First-principles data

Formula; Symmetry; Functional; Result
AlY3; Immm; DFT-r2SCAN; "mean Bader atomic volume of yttrium 23.1 Å^3; mean Bader atomic volume of aluminum 39.2 Å^3"
InCuHf2; P4/mmm; DFT-r2SCAN; "mean Bader atomic volume of hafnium 16.9 Å^3; mean Bader atomic volume of copper 17.9 Å^3; mean Bader atomic volume of indium 24.0 Å^3"
RhCdNa2F8; Cmmm; DFT-r2SCAN; "mean Bader atomic volume of sodium 8.1 Å^3; mean Bader atomic volume of cadmium 16.1 Å^3; mean Bader atomic volume of rhodium 10.5 Å^3; mean Bader atomic volume of fluorine 15.9 Å^3"
AuCuSb3; P-6c2; DFT-r2SCAN; "mean Bader atomic volume of copper 14.2 Å^3; mean Bader atomic volume of gold 21.9 Å^3; mean Bader atomic volume of antimony 25.7 Å^3"
ZnAu2AgCa2; Ibam; DFT-r2SCAN; "mean Bader atomic volume of calcium 14.6 Å^3; mean Bader atomic volume of silver 20.9 Å^3; mean Bader atomic volume of gold 33.8 Å^3; mean Bader atomic volume of zinc 15.9 Å^3"
AlWB4; Immm; DFT-r2SCAN; "mean Bader atomic volume of tungsten 12.9 Å^3; mean Bader atomic volume of aluminum 4.0 Å^3; mean Bader atomic volume of boron 8.6 Å^3"
RaHgBr4; I41/amd; r2SCAN+rVV10; "mean Bader atomic volume of radium 31.6 Å^3; mean Bader atomic volume of mercury 26.1 Å^3; mean Bader atomic volume of bromine 41.8 Å^3"
In8ZnCa2; P4/mmm; DFT-r2SCAN; "mean Bader atomic volume of calcium 14.6 Å^3; mean Bader atomic volume of zinc 17.9 Å^3; mean Bader atomic volume of indium 28.8 Å^3"
PbBa4F10; I4/mmm; DFT-r2SCAN; "mean Bader atomic volume of barium 24.1 Å^3; mean Bader atomic volume of lead 21.8 Å^3; mean Bader atomic volume of fluorine 16.2 Å^3"
GaCo2Y6; Immm; DFT-r2SCAN; "mean Bader atomic volume of yttrium 21.7 Å^3; mean Bader atomic volume of cobalt 26.7 Å^3; mean Bader atomic volume of gallium 40.2 Å^3"
Rh5MoV6; P2/m; DFT-r2SCAN; "mean Bader atomic volume of vanadium 9.8 Å^3; mean Bader atomic volume of molybdenum 16.8 Å^3; mean Bader atomic volume of rhodium 17.8 Å^3"
Mo3Lu2O12; P-42_1m; DFT-r2SCAN; "mean Bader atomic volume of lutetium 12.1 Å^3; mean Bader atomic volume of molybdenum 11.4 Å^3; mean Bader atomic volume of oxygen 17.0 Å^3"